Formula & Space group & Case & Method & Remark & Electron effective mass [m0] \\
\hline
F5InOSb & C2/m & +2.25% shear strain between [001] and [010] & DFT-PBEsol & - & 0.38 \\
HfZrF8 & P2 & - & PBE+D3(BJ) & doubtful & 4.85 \\
ordered W0.75Mo0.25Se2 & P-6m2 & - & LAK & - & 0.52 \\
NaLaTi2O6 & I-42m & - & RPBE & doubtful & 0.75 \\
HfO8Ti2Zr & Cmm2 & -0.5% uniaxial strain along [100] & MS2 & doubtful: the result may have an error that comes from the set-up or the analysis & 1.31 \\
Mo3Se5Te3W & P3m1 & - & DFT (r2SCAN) & doubtful: the gap is so narrow that the bands may be inverted & 0.72 \\
BiBr6Cs2Li & Fm-3m & +0.5% uniaxial strain along [111] & DFT-PBEsol & doubtful & 0.48 \\
Rb2GeSe3 & C2/m & -1.6% uniaxial strain along [001] & DFT-PBEsol & - & 0.98 \\